DFT results

* ReBr<sub>3</sub> [R-3m, rhombohedral], at 300 K: r²SCAN+rVV10 median mean free path (MFP) of heat-conducting phonons 27 nm, thermal-conductivity-weighted median phonon group velocity 1.1 km/s, τ<sub>median</sub> of heat-conducting phonons 24 ps
* DyTaO4 [C2/c], at 300 K: r²SCAN median mean free path (MFP) of heat-conducting phonons 24 nm, thermal-conductivity-weighted median phonon group velocity 2.7 km/s, τ<sub>median</sub> of heat-conducting phonons 7.5 ps
* BaSnSi3O9 [P-6c2], at 600 K: r²SCAN median mean free path (MFP) of heat-conducting phonons 11 nm, thermal-conductivity-weighted median phonon group velocity 3.0 km/s, τ<sub>median</sub> of heat-conducting phonons 4.3 ps
* Y<sub>4</sub>Al<sub>2</sub>O<sub>9</sub> [P2<sub>1</sub>/c, monoclinic], at 300 K: r²SCAN median mean free path (MFP) of heat-conducting phonons 51 nm, thermal-conductivity-weighted median phonon group velocity 3.6 km/s, τ<sub>median</sub> of heat-conducting phonons 12 ps
* Na<sub>2</sub>YbGeO<sub>4</sub> [I-42m, tetragonal], at 300 K: r²SCAN median mean free path (MFP) of heat-conducting phonons 31 nm, thermal-conductivity-weighted median phonon group velocity 2.2 km/s, τ<sub>median</sub> of heat-conducting phonons 14 ps
* ErTaO4 [C2/c], at 300 K: r²SCAN median mean free path (MFP) of heat-conducting phonons 24 nm, thermal-conductivity-weighted median phonon group velocity 2.7 km/s, τ<sub>median</sub> of heat-conducting phonons 7.9 ps
* 6H-perovskite Ba<sub>3</sub>ZrIr<sub>2</sub>O<sub>9</sub>, at 600 K: r²SCAN median mean free path (MFP) of heat-conducting phonons 16 nm, thermal-conductivity-weighted median phonon group velocity 2.6 km/s, τ<sub>median</sub> of heat-conducting phonons 6.2 ps
* CuGa<sub>3</sub>P<sub>2</sub>Se<sub>2</sub> [P-4m2, tetragonal], at 600 K: r²SCAN median mean free path (MFP) of heat-conducting phonons 71 nm, thermal-conductivity-weighted median phonon group velocity 2.5 km/s, τ<sub>median</sub> of heat-conducting phonons 20 ps
* AgNiGaF6 [P-31c], at 300 K: r²SCAN+U median mean free path (MFP) of heat-conducting phonons 7.4 nm, thermal-conductivity-weighted median phonon group velocity 1.8 km/s, τ<sub>median</sub> of heat-conducting phonons 4.1 ps
* MgIn<sub>2</sub>VO<sub>6</sub> [P1, triclinic], at 300 K: r²SCAN+U median mean free path (MFP) of heat-conducting phonons 74 nm, thermal-conductivity-weighted median phonon group velocity 3.4 km/s, τ<sub>median</sub> of heat-conducting phonons 18 ps
* K2Sn2Se5 [C2/c], at 300 K: r²SCAN+rVV10 median mean free path (MFP) of heat-conducting phonons 17 nm, thermal-conductivity-weighted median phonon group velocity 1.6 km/s, τ<sub>median</sub> of heat-conducting phonons 9.2 ps
* ordered NiGe<sub>0.25</sub>Si<sub>0.75</sub> [P2<sub>1</sub>/m, monoclinic], at 600 K: r²SCAN median mean free path (MFP) of heat-conducting phonons 18 nm, thermal-conductivity-weighted median phonon group velocity 3.6 km/s, τ<sub>median</sub> of heat-conducting phonons 4.2 ps
* Cu2MgSiSe4 [I-42m], at 300 K: r²SCAN median mean free path (MFP) of heat-conducting phonons 120 nm, thermal-conductivity-weighted median phonon group velocity 2.3 km/s, τ<sub>median</sub> of heat-conducting phonons 45 ps
* L12 TiPd<sub>3</sub> [Pm-3m, cubic], at 300 K: r²SCAN median mean free path (MFP) of heat-conducting phonons 10 nm, thermal-conductivity-weighted median phonon group velocity 2.3 km/s, τ<sub>median</sub> of heat-conducting phonons 4.5 ps
* Mn5Si3-type Ti<sub>5</sub>Si<sub>3</sub>, at 300 K: r²SCAN median mean free path (MFP) of heat-conducting phonons 54 nm, thermal-conductivity-weighted median phonon group velocity 4.2 km/s, τ<sub>median</sub> of heat-conducting phonons 14 ps
* Mg<sub>2</sub>MnIn<sub>3</sub>S<sub>8</sub> [C2/m, monoclinic], at 600 K: r²SCAN median mean free path (MFP) of heat-conducting phonons 39 nm, thermal-conductivity-weighted median phonon group velocity 2.9 km/s, τ<sub>median</sub> of heat-conducting phonons 11 ps